Calculated properties

With PBEsol on HSE06 geometries, we obtain for C$_\text{B}$–H$_\text{i}$ in BN (space group F-43m, #216) (charge -1, spin 1/2, about Cs symmetry, nucleus: H with 1 C at 1.03 Å, part of the defect, 1.03 Å from the atom with the most spin) (remark: this charge is never the stable one) an isotropic ¹H hyperfine coupling a of 10.0 MHz, an axial ¹H hyperfine coupling b (A∥ = a + 2b) of 16.2 MHz and a net spin on the atom (in its Voronoi cell) of 0.017 electrons.
With HSE06 on r2SCAN+rVV10 geometries, we obtain for layered hexagonal (held flat) GaN with Lu on 33.3% of the cation sites (clamped to the wurtzite phase's (0001) plane at -3% biaxial strain, one quasi-random Ga32Lu16N48 cell) (remark: not checked against measurements) a highest filled level relative to the wurtzite film's (aligned at the anions) of 0.60 eV and a lowest empty level relative to the wurtzite film's (aligned at the anions) of -0.53 eV.
With RPBE-D3//r2SCAN+rVV10, we obtain for HCOOH adsorbed on the clean GaAs(110) surface (molecular adsorbate, areal density 0.74 nm⁻²) (remark: the same calculation in r2SCAN+rVV10 missed its lab check) an adsorption energy (negative if bound) of -0.56 eV.
Calculations on an O atom (neighbours Ga at 1.83 Å (which has 4 O), Zn at 1.92 Å (3 O), Zn at 2.03 Å (4 O); 2.67 Å from the defect) at an O vacancy holding one H (charge -1; as H on metal; the missing O was bonded to 1 Ga and 3 Zn; nearest metals Zn at 1.3 Å, Ga at 1.7 Å, Zn at 2.0 Å, Zn at 2.1 Å and Zn at 3.2 Å) in amorphous gallium zinc oxide with an atomic Ga:Zn ratio of 1:2 with DFT-r2SCAN (remark: not checked against measurements; a learned potential made the glass; it may ionize in a larger cell; metals trap two of the electrons, and in HSE06 such forms are almost never as stable as charge +1; without the cell's charged background, about 0.2 eV higher per unit of positive charge; with the core hole its sign may differ) yield an initial-state O 1s binding-energy shift (relative to its element's mean in the defect-free film) of -0.73 eV and an initial-state O 1s binding-energy shift (relative to the same atom without the defect) of -0.58 eV.